Computed values

* rutile-structured TiO₂ with 1 magnesium substituted for titanium and 1 missing oxygen atom per 8 formula units, lowest-energy arrangement considered, (110) film with in-plane lattice parameters fixed to those of SnO₂, SG P1: r2SCAN+rVV10 (remark: not checked against measurements; for one orientation of the dopants; the film keeps a shear from its dopants' order) in-plane epitaxial strain applied through basal lattice constant a (positive for tension) 3.23 %, c-parameter misfit strain imposed on the film plane (+ tensile, − compressive) 7.34 %
* rutile TiO2 with 2 Ga for Ti and 1 O vacancy in 8 formula units, lowest arrangement found, (101) film clamped to the lattice of RuO2, space group P1: r2SCAN+rVV10 (remark: not checked against measurements; for one orientation of the dopants; the film keeps a shear from its dopants' order) in-plane epitaxial strain applied through basal lattice constant a (positive for tension) -2.50 %, c-parameter misfit strain imposed on the film plane (+ tensile, − compressive) 4.45 %
* rutile-structured TiO₂ with 2 scandium substituted for titanium and 1 missing oxygen atom per 8 formula units, lowest arrangement found, (110) film clamped to the lattice of IrO2, space group Imm2: r2SCAN+rVV10 (remark: not checked against measurements; for one orientation of the dopants; the film keeps a shear from its dopants' order) in-plane epitaxial strain applied through basal lattice constant a (positive for tension) -3.52 %, c-parameter misfit strain imposed on the film plane (+ tensile, − compressive) 3.47 %